Task: estimate the PBE+U result for BMnO4Pd [Pnma].
Answer: magnetic moment per atom 0.57 μB/atom

Q: What does GGA-PBE give for IrCoAl2 [P21]?
A: The average Al-site bond length (4 nearest neighbors) is 2.488 angstrom.

Task: estimate the PET-OMat-S (machine-learned potential) result for TaW2ReSe8 [P-6m2] (remark: doubtful: it includes the strain energy of another functional's geometry).
Answer: formation enthalpy -0.47 eV per atom

Task: estimate the r²SCAN result for ferroelectric orthorhombic zirconia (+3% biaxial strain parallel to (100)).
Answer: static dielectric constant 31.5
In the lab, unstrained ZrO2 (phase not stated) shows a static permittivity of 24.

Q: What does GGA-PBEsol give for N5Ti8 [P-4m2]?
A: The electronic DOS in a window of about ±0.4 eV centered on the Fermi energy is 0.551 states/eV per atom.

Task: estimate the GGA-PBEsol result for SiGe [R3m] (+0.5% biaxial strain in the (0001) plane).
Answer: average volume per atom 21.4 Å^3/atom

Task: estimate the r2SCAN+SOC result for TaW2 [Fmmm] (+2.4% biaxial strain parallel to (001)).
Answer: average volume per atom 16.9 Å^3/atom

Task: estimate the LDA result for Pb2S2Ti3 [R-3m].
Answer: C33 119.2 GPa, C44 28.60 GPa, polycrystalline Poisson's ratio ν (Hill average) 0.288, isotropic aggregate V_P 4.132 km s⁻¹, aggregate shear-wave velocity V_S 2.256 km s⁻¹ and θ_D^el 276.8 K

Task: estimate the revPBE result for ordered MnZr0.5Ti0.5O3 [R3] (+1.5% (0001) biaxial strain, out-of-plane dimension fixed).
Answer: max. atomic spin moment m_s 4.248 μB

Task: estimate the PET-OMAD-S+D3(BJ) (machine-learned potential) result for ordered Mg0.2Cd0.8O [Cm] (at p = 5 GPa).
Answer: average volume per atom 14.3 Å^3/atom

Q: What does AM05 give for cesium germanium chloride [Pm-3m] (lattice parameters set to CsGeBr3 values)?
A: The calculated minimum vertical band gap is 1.414 eV.

Q: What does HSE give for GaLa2O6Ti [P4/mmm] (at p = 5 GPa)?
A: The max. atomic spin moment m_s is 0.489 μB.

Q: What does GGA-PBE give for BaBiNaO6Zr [P4/nmm]?
A: The average volume per atom is 14.9 Å^3/atom.

Task: estimate the mBJ result for MgAl2HfO6 [P4/mmm] (at 6 GPa) (remark: doubtful).
Answer: effective mass of electrons 0.84 m_0

Q: What does r²SCAN give for Al3Ga2InN6 [P3m1] (-2.4% biaxial strain parallel to (10-10))?
A: The static dielectric constant is 9.1.

Task: estimate the GGA-PBEsol result for ordered AlP0.5As0.5 [P-4m2] (+2% uniaxial strain parallel to [110]).
Answer: strain energy E_s 2.100 meV atom⁻¹ and σ_uniaxial (tensile > 0) 1.619 GPa

Q: What does GGA-PBEsol give for ordered Sn0.5Si0.5O2 [P2] (+1% uniaxial strain parallel to [010])?
A: The effective mass of electrons is 0.46 m_0.

Q: What does GGA-PBE give for CsCl-type LiAg [Pm-3m] (remark: doubtful)?
A: The mean Fermi speed is 8.958 10⁵ m/s.

Task: estimate the GGA-PBEsol result for yttrium orthoaluminate [R32].
Answer: G_Hill 77.88 GPa, Young's modulus (Voigt–Reuss–Hill average) 204.5 GPa, C11 322.1 GPa, C12 154.9 GPa and C13 122.3 GPa

Q: What does PET-MAD-S 1.6 (machine-learned potential) give for delta-tungsten mononitride [P-6m2] (-1% biaxial strain parallel to (0001))?
A: The strain energy E_s is 3.766 meV atom⁻¹ and the half-trace of the in-plane stress tensor (compression negative) is -6.176 GPa.

Task: estimate the GGA-PBE result for InPt5Si [P4/mmm].
Answer: unit-cell parameter a 3.993 angstrom, c lattice constant 7.150 angstrom, mass density 16.29 g/cc and mean NN distance 2.570 angstrom

Task: estimate the r²SCAN result for AuBr2Li [R-3m].
Answer: formation enthalpy -0.83 eV per atom

Task: estimate the GGA-PBEsol result for ordered Hf0.8Zr0.2O2 [C2/m] (at p = 5 GPa).
Answer: calculated minimum vertical band gap 3.693 eV

Q: What does LDA give for sinoite (disilicon dinitride oxide) (+2.4% axial strain along [100] at fixed cross-section)?
A: The hole effective mass (harmonic mean over directions) is 1.905 m_0, the strain energy E_s is 6.385 meV atom⁻¹ and the σ_uniaxial (tensile > 0) is 7.572 GPa.